Simulation summary

| Formula | System | Functional | Remark | Estimated outward kinetic energy E_k retained by SiCl after ejection by a recoil of 7.69 eV [eV] | Estimated outward kinetic energy E_k retained by SiCl after ejection by a recoil of 8.155 eV [eV] |
|---|---|---|---|---|---|
| dimerized Si0.5Ge0.5(100) (2×1) with one Cl adsorbed on every dimer atom | recoil ejection of SiCl from the surface, recoil group: whole SiCl, direction: outward normal, Si-Ge bonds to surface: 3, depth of group's Si below highest atom: 2.03 Å, cell: 1.22 nm², temperature: 0 K | r2SCAN molecular dynamics | not checked against measurements | 0.46 | 0.89 |